RPBE//r2SCAN+rVV10 run on α-cristobalite SiO2(101) surface with 4.9 single silanol groups/nm², reaction Ta-O-H* + SiCl4 → Ta-O-SiCl3* + HCl (next cycle's ligand exchange; following O-H* + TaCl5 → O-TaCl4* + HCl and then O-TaCl4* + H2O → O-TaCl3(OH)* + HCl and then O-TaCl3(OH)* + H2O → O-TaCl2(OH)2* + HCl and then O-TaCl2(OH)2* + H2O → O-TaCl(OH)3* + HCl and then O-TaCl(OH)3* + H2O → O-Ta(OH)4* + HCl; the grafted Ta is bonded to one O and one OH of the surface), 1.63 nm² surface cell (remark: r2SCAN+rVV10 missed its lab check on barriers) finished: intrinsic activation energy (adsorbed state to transition state) = 0.49 eV, TS energy relative to isolated reactants = 1.13 eV, barrier for the reverse step from an intermediate = 1.09 eV, overall barrier for reaction and desorption, taken as the largest uphill energy difference from any earlier to any later state = 1.13 eV